GGA-PBE gives Al2PtCo (P4/mmm, No. 123) a N(E) within ~0.2 eV of E_F of 0.323 states/eV per atom, a spin polarization around the Fermi energy of 19.83 % and a largest local magnetic moment (spin contribution) of 0.784 μ_B. DFT-LDA predicts that zinc-blende ScN (F-43m) has a calculated band-gap energy of 2.31 eV. Experiment gives ScN (Fm-3m) a band gap of 0.9 eV.